DFT results

Q: What does r²SCAN+rVV10 give for Hg₃MgS₄ [P4̄3m, cubic]?
A: The modulus of rigidity is 14 GPa and the Young's modulus (Y) is 40 GPa.

Task: estimate the DFT (r2SCAN) result for Ti₅Se₄ [I4/m, tetragonal].
Answer: modulus of rigidity 41 GPa and Young's modulus (Y) 100 GPa

Task: estimate the DFT (r2SCAN) result for In₃Pd₂ [P3̄m1, trigonal].
Answer: modulus of rigidity 44 GPa and Young's modulus (Y) 115 GPa

Task: estimate the DFT (r2SCAN) result for PdTe₂ [P3̄m1, trigonal].
Answer: modulus of rigidity 22 GPa and Young's modulus (Y) 57 GPa

Task: estimate the r²SCAN+rVV10 result for CuGeSiP3 [Cc].
Answer: modulus of rigidity 62 GPa and Young's modulus (Y) 155 GPa

Q: What does DFT (r2SCAN) give for RhNi₃Zr₄ [Pmm2, orthorhombic]?
A: The modulus of rigidity is 33 GPa and the Young's modulus (Y) is 93 GPa.

Task: estimate the DFT (r2SCAN) result for CrHo₃C₃ [Cmcm, orthorhombic].
Answer: modulus of rigidity 72 GPa and Young's modulus (Y) 183 GPa

Q: What does DFT (r2SCAN) give for Hg₃SeS₂ [Imm2, orthorhombic]?
A: The modulus of rigidity is 14 GPa and the Young's modulus (Y) is 39 GPa.